Calculated properties

| Compound | Symmetry | Method | Remark | Formation energy from the elements [eV atom⁻¹] | measured |
|---|---|---|---|---|---|
| NaCl-type plutonium antimonide | - | MS1 | - | -0.7 | formation enthalpy = -150 kJ/mol (298 K) |
| Ga7N5P2 | R3m | optPBE-vdW | doubtful: it includes the strain energy of another functional's geometry | -0.3 | - |
| Al4BN4P | R3m | vdW-DF | doubtful: it includes the strain energy of another functional's geometry | -0.9 | - |
| AlRhH6 (aluminum rhodium hydride) | R-3m | RPA@r2SCAN | - | 0.3 | - |
| Au3La3AsP2H3 | R3 | WC | doubtful: it includes the strain energy of another functional's geometry | -0.9 | - |
| Li2KAsI6 | R-3 | PBEsol | - | -1.1 | - |
| LuVN2 (lutetium vanadium nitride) | P63/mmc | PET-OMAD-S (machine-learned potential) | - | -1.4 | - |
| ZnSnCl6 (zinc tin chloride) | P3 | r2SCAN | - | -1.1 | - |
| VSi2 | Pnma | HSE06 | doubtful: it includes the strain energy of another functional's geometry | -0.4 | VSi2 (hexagonal, P6222): formation enthalpy = -125.6 kJ/mol |
| Rb2TeCl4Br2 | I4/mmm | r2SCAN | - | -1.4 | - |
| BaSc2FeO6 (barium scandium iron oxide) | R-3 | r2SCAN | - | -2.8 | - |
| DyAgCu4 intermetallic | F-43m | PET-OMat-S (machine-learned potential) | - | -0.2 | - |
| Mg3InSn4 intermetallic | Pmmm | BEEF-vdW | - | 0.0 | - |
| CaIn2Sb (calcium indium antimonide) | P4/mmm | r2SCAN+SOC | - | -0.5 | - |
| IrCu4Ag4 | I4/mmm | HSE06 | - | 0.2 | - |
| In5PSb4 | Cmmm | PET-OMAD-S (machine-learned potential) | - | 0.1 | - |
| LaLuSbBi | R3m | WC | doubtful: it includes the strain energy of another functional's geometry | -1.0 | - |
| MgAu2Al intermetallic | Fm-3m | r2SCAN | - | -0.5 | - |
| IrCuAl6 intermetallic | P-6m2 | LDA | doubtful: it includes the strain energy of another functional's geometry | -0.3 | - |
| FeRhCaAsP | Imm2 | PBEsol | doubtful: it relaxed to a cell whose proportions differ from the given one's by over 8% | -0.8 | - |
| TaMoAsBi | Imm2 | PET-OMAD-S (machine-learned potential) | doubtful: it relaxed to a cell whose proportions differ from the given one's by over 8% | 0.1 | - |
| PtGeS | Pca21 | MACE-MPA-0 (machine-learned potential) | - | -0.6 | - |
| Rb2TiCl5 | P4/mmm | SevenNet-l3i5 (machine-learned potential) | - | -1.8 | - |
| zinc indium selenide (ZnIn2Se4) | R3m | rev-vdW-DF2 | - | -0.5 | - |